Calculated properties

transition-state theory with Eckart tunneling on r2SCAN-D4//ωB97X-D3(BJ) gives the gas-phase protolysis PtF6 + HN(CH3)2 → Pt(N(CH3)2)F5 + HF (remark: the same calculation in ωB97M-V missed its lab check on rates; in ωB97M-V at 300 °C it's limited by collisions, so only an upper bound; needs a change of spin, so may be far slower; overstated, as the saddle lies below the reactants; strong spin-orbit coupling is left out) a log10 of the high-pressure-limit rate constant (cm³ molecule⁻¹ s⁻¹) for the triplet pathway at 100 °C of -9.5, a log10 of the high-pressure-limit rate constant (cm³ molecule⁻¹ s⁻¹) for the triplet pathway at 200 °C of -9.4, a log10 of the high-pressure-limit rate constant (cm³ molecule⁻¹ s⁻¹) for the triplet pathway at 300 °C of -9.4 and a log10 of the high-pressure-limit rate constant (cm³ molecule⁻¹ s⁻¹) for the triplet pathway at 400 °C of -9.3.